Computed values

formula; case; functional; result
gaseous WO(NMe2); name: (dimethylamido)oxotungsten; ωB97X-D3(BJ); zero-point energy 2.311 eV
gaseous NHEt⁺; singlet, rearranged, cation of: ethylaminyl radical; ωB97X-D3(BJ); zero-point energy 2.256 eV
gaseous SI⁻; singlet, anion of: sulfur monoiodide; ωB97X-D3(BJ); "zero-point energy 0.023 eV; harmonic wavenumber 370 cm-1"
gaseous NH2Cl⁺; doublet, cation of: chloroamine; ωB97X-D3(BJ); zero-point energy 0.702 eV